DFT results

Q: What does ωB97X-D3(BJ) give for the transition state of the gas-phase oxygen transfer IrH(PF3)3 + N2O → IrH(O)(PF3)3 + N2 (triplet path, step 1 of 2)?
A: The d(N–O) for the bond broken by the reaction is 1.22 Å, the N–O Mayer BO (bond cleaved in the reaction) is 1.44, the separation of the iridium and oxygen atoms between which the reaction forms a bond is 2.52 Å and the MBO(Ir–O) for the bond formed during the reaction is 0.17.